When ordered NbS0.5Se0.5Te (space group No. 156) ((0001) in-plane biaxial strain of +0.5%) is calculated with r2SCAN+rVV10, the lattice constant a is 3.566 Å, the lattice constant c is 26.70 Å, the density is 6.237 g/cm³, the mean distance to the nearest neighbour is 2.630 Å, the shortest distance from Se to its first shell of neighbours is 2.591 Å and the longest distance from Se to its first shell of neighbours is 2.591 Å.
We ran SevenNet-0 (machine-learned potential) on Ca4H6BrCl (space group No. 12) and found that its volume is 14.7 Å³ per atom.
We ran vdW-DF2 on ZrNi2In3 (space group No. 191) and found that its calculated band gap is 0.00 eV.
We ran r2SCAN on Hf2Ni4ZnGa (space group No. 149) and found that its density of states within about 0.4 eV of the Fermi level is 0.557 states/eV per atom and its energy relative to the P-3m1 order is -0.184 meV/atom.
When CrV2CN2 (space group No. 69) is calculated with MACE-MPA-0 (machine-learned potential), the volume is 8.5 Å³ per atom.
We ran PBEsol on Sc3CoIn2 (space group No. 123) and found that its density of states within about 0.2 eV of the Fermi level is 0.558 states/eV per atom, its largest spin moment on one atom is 0.669 μB, its orbital moment of the most magnetic element is 0.035 μB and its spin polarisation near the Fermi level is -10.41 %.
We ran PET-OMat-S (machine-learned potential) on Ca6AlSnO2 (space group No. 225) and found that its longitudinal speed of sound in a polycrystal is 5.762 km/s, its transverse speed of sound in a polycrystal is 3.515 km/s and its elastic Debye temperature is 407.8 K.
We ran PBEsol on ordered Li2TlAlSe1.5S2.5 (space group No. 1) and found that its volume is 22.7 Å³ per atom.